Within DFT (r2SCAN), hexagonal Zr4SiN3 (No. 194) is found to have a theoretical density of 6.56 g/cm^3, a crystal binding energy relative to isolated atoms of 6.81 eV per atom and a DOS(E_F) of 0.364 per eV per atom.

monoclinic K2SbAs (No. 14) was studied in r2SCAN+rVV10, where its theoretical density equals 3.39 g/cm^3, its energy above the convex hull of competing phases equals -2 meV per atom and its crystal binding energy relative to isolated atoms equals 2.51 eV per atom.

Within r2SCANh, Ag3PdIn2(SO4)6 (P-1) is found to have a theoretical density of 4.31 g/cm^3 and an energy above the convex hull of competing phases of 7 meV per atom.

orthorhombic GeSi15C16 (No. 25) was studied in r2SCAN+rVV10, where its theoretical density equals 3.42 g/cm^3, its energy above the convex hull of competing phases equals 24 meV per atom and its crystal binding energy relative to isolated atoms equals 6.52 eV per atom.

Within DFT (r2SCAN), sodalite-type Al6Ca4O12S (No. 217) is found to have a theoretical density of 2.47 g/cm^3, an energy above the convex hull of competing phases of 11 meV per atom and a crystal binding energy relative to isolated atoms of 6.15 eV per atom.

Within DFT (r2SCAN), orthorhombic HfAgCsTe3 (No. 63) is found to have a theoretical density of 6.54 g/cm^3, an energy above the convex hull of competing phases of 49 meV per atom and a crystal binding energy relative to isolated atoms of 3.69 eV per atom.

triclinic Sn5Zn5MnSiSb3As9 (No. 1) was studied in r2SCANh, where its theoretical density equals 5.40 g/cm^3 and its energy above the convex hull of competing phases equals 32 meV per atom.

Within DFT (r2SCAN), Y4MgI (P-6m2) is found to have a theoretical density of 4.45 g/cm^3, an energy above the convex hull of competing phases of 146 meV per atom, a crystal binding energy relative to isolated atoms of 3.50 eV per atom and a DOS(E_F) of 0.69 per eV per atom.